{"formula": "adsorbate-free wurtzite ZnO(10-10)", "case": "ligand transfer O* + CCl4 → O-CCl3* + Cl*, which hands Cl to a top Zn atom (originally bonded to 3 O), 1.34 nm² cell", "xc": "HSE06-D3(BJ)//r²SCAN+rVV10", "remark": "not checked against measurements; other bonds change too", "ΔE_rxn (separated reactants → product) [eV]": -3.40}
{"formula": "H-covered Si(001)-2×1", "case": "reaction BH3(g) + H* → BH2* + H2(g) (exchange with a surface group; the two bonds swap partners) at a surface Ge atom next to Ge, 2.36 nm² cell", "xc": "HSE06-D3(BJ)//r²SCAN+rVV10", "remark": "not checked against measurements", "reaction energy after desorption of the gaseous product, relative to the separated reactants [eV]": -0.28}
{"formula": "TaF* + H* → Ta* + HF* on an Si-terminated TaSi2(10-12) slab", "xc": "rev-vdW-DF2", "remark": "this method puts whole depositions too far uphill", "reaction energy E_rxn, non-interacting separate adsorbates [eV]": 2.67}
{"formula": "CH2C(CH2)CO* dissociation into CH2CCH2* and CO* on Ru(0001)", "xc": "RPBE//rev-vdW-DF2", "remark": "not checked against measurements", "reaction energy E_rxn, non-interacting separate adsorbates [eV]": -0.76}
{"formula": "elementary step Hf(NH)I2* → Hf(NH)I* + I* at the Hf/N-terminated (100) surface of HfN", "xc": "RPBE//rev-vdW-DF2", "remark": "this method puts whole depositions too far uphill; the program warned about an electronic state", "reaction energy E_rxn, non-interacting separate adsorbates [eV]": -0.21}
{"formula": "the reaction SiIOCH(CH2N(CH3)2)(CH3)* → SiOCH(CH2N(CH3)2)(CH3)* + I* on Ni-terminated δ-Ni2Si(100) (axes b < a < c)", "xc": "rev-vdW-DF2", "remark": "not checked against measurements", "reaction energy E_rxn, non-interacting separate adsorbates [eV]": -0.48}
{"formula": "a-MoO3 surface (4.1 OH nm⁻²) representing the native oxide of molybdenum", "case": "reaction Hf(NMe2)4 → Hf(NMe2)3* + NMe2* (Hf(NMe2)4 = tetrakis(dimethylamido)hafnium) at a full inhibitor layer of aniline (bound by aniline + OH* → C6H6N* + H2O; 2.7 per nm²), 1.46 nm² cell", "xc": "HSE06-D3(BJ)//r²SCAN+rVV10", "remark": "not checked against measurements; one patch of a glass that a learned potential made", "energy of the adsorbed products relative to the separated reactants [eV]": -1.53}
{"formula": "the reaction Mo(CO)5* → Mo(CO)4* + CO* on Mo(321)", "xc": "r²SCAN+rVV10//rev-vdW-DF2", "remark": "this method puts whole depositions too far uphill", "reaction energy E_rxn, non-interacting separate adsorbates [eV]": -1.30}
{"formula": "Al* + RuCl2(CO)3* → AlCl* + RuCl(CO)3* on Al-terminated RuAl(100)", "xc": "r²SCAN+rVV10//rev-vdW-DF2", "remark": "this method puts whole depositions too far uphill", "reaction energy E_rxn, non-interacting separate adsorbates [eV]": -0.63}
{"formula": "amorphous SiO2 with 4.1 OH per nm²", "case": "reaction O-H* + MoCl5 → O-MoCl4* + HCl at a full inhibitor layer of butanoic acid (bound by nPrCOOH + OH* → C4H7O2* + H2O; 3.4 per nm²), less one molecule per cell,, 1.45 nm² cell", "xc": "rev-vdW-DF2//r²SCAN+rVV10", "remark": "not checked against measurements; one patch of a glass that a learned potential made; the separated products may be too high; the slab has a lower form", "overall energy change of reaction from isolated reactants to isolated products [eV]": -0.53}
{"formula": "loss of one H atom from adsorbed CHOH to the Rh(211) surface, leaving COH* and H*", "xc": "RPBE//rev-vdW-DF2", "remark": "not checked against measurements", "reaction energy E_rxn, non-interacting separate adsorbates [eV]": -0.33}
{"formula": "the reaction CHOH* → HCO* + H* on Pt(111)", "xc": "r²SCAN+rVV10//rev-vdW-DF2", "remark": "not checked against measurements", "reaction energy E_rxn, non-interacting separate adsorbates [eV]": -0.11}
{"formula": "Br loss from SiBr2Cl* to give SiBrCl* and Br* on the Si-terminated (10-11) facet of hexagonal-phase MoSi2", "xc": "rev-vdW-DF2", "remark": "not checked against measurements; the surface itself rearranges", "reaction energy E_rxn, non-interacting separate adsorbates [eV]": -0.94}
{"formula": "reaction AlH(Me-amd)* → Al(Me-amd)* + H* on Al/Ni-terminated NiAl(110)", "case": "Me-amd: N,N'-dimethylacetamidinate", "xc": "optB88-vdW//rev-vdW-DF2", "remark": "this method puts whole depositions too far uphill", "reaction energy E_rxn, non-interacting separate adsorbates [eV]": -0.04}
{"formula": "amorphous-phase Hf2Si2O5N2", "case": "reaction Hf-N + H2O → Hf-OH + H-N of one molecule with one Hf-N bond, at one 2.08 Å bond picked for a low transition state and for a low product, with the attacked Hf bonded to 3 N and 2 O, and the leaving N to 1 Si and 2 Hf at angles of 97° and 117° to the bond", "xc": "r²SCAN+rVV10", "remark": "this method missed its lab check on reaction energies; a learned potential made the glass; other bonds change too; the search is unsure in glasses with a metal; the attacked bond doesn't fully break", "ΔE_rxn (vs. free molecule + empty glass, negative = favourable) [eV]": -1.78}
{"formula": "loss of one Cl atom from adsorbed CH3Cl to the W(110) surface, leaving CH3* and Cl*", "xc": "RPBE//rev-vdW-DF2", "remark": "not checked against measurements", "reaction energy E_rxn, non-interacting separate adsorbates [eV]": -2.06}